Calculations on Ca on Ga's site next to Si on Ga's site in wurtzite GaN [P63mc] (charge +1, spin 1/2, about C1 symmetry, nucleus: Ga with 4 N at 1.92 to 1.96 Å, 1.96 Å from the atom with the most spin) with hybrid DFT (HSE06) yield a ⁶⁹Ga nuclear quadrupole coupling eQV_zz/h of 21.5 MHz, an electric field gradient asymmetry parameter of 0.36, an integrated spin magnetization in the atom's Voronoi volume of -0.008 electrons, a net s-electron spin within the atom's projector augmented-wave sphere of -0.006 electrons, a p contribution to the site's PAW-sphere spin magnetisation of -0.011 electrons and an integrated d spin density inside the atomic PAW sphere of 0.008 electrons.